Crystal & Symmetry & Case & measured & Functional & Remark & Result \\
\hline
Al₃PN₂ & #36 & - & - & CHGNet 0.3.0 (machine-learned potential) & - & V/N 13.3 Å³/atom \\
indium gallium aluminum nitride InGaAl₄N₆ & #156 & - & - & SevenNet-0 (machine-learned potential) & - & lowest q = 0 optical phonon frequency ν_opt (minus sign if imaginary) 72.06 1/cm \\
Ba2ZrPbO6 & I4/m & +0.8% biaxial strain in the (001) plane & - & PBEsol & - & V/N 15.2 Å³/atom \\
ZrNbCN & #160 & +2% equibiaxial strain in (0001), other strain components zero & - & PBE & - & calculated electronic band gap 0.00 eV \\
double perovskite Ba₂YNbO₆ & - & - & static permittivity 33 (at 1 MHz) & PBE & - & total (electronic + ionic) dielectric constant 80.1 \\
Ta-Nb-Ru compound TaNbRu₂ & #123 & -3.6% (001) biaxial strain & - & PET-OMat-S (machine-learned potential) & - & V/N 15.6 Å³/atom \\
magnesium cadmium zinc oxide MgCdZn₂O₄ & #25 & -2% (100) biaxial strain & - & LDA & without LO-TO splitting & ω_max(Γ) 586 1/cm \\
Cr3Si & Fm-3m & - & Cr3Si (Pm-3n): density 6.4 g/cm³ & PBEsol & - & theoretical density 6.807 g cm⁻³; mean distance to the closest neighbouring atom 2.443 Å; unit cell dimension a 5.642 Å; mean Cr-site bond distance (CN = 8) 2.443 Å \\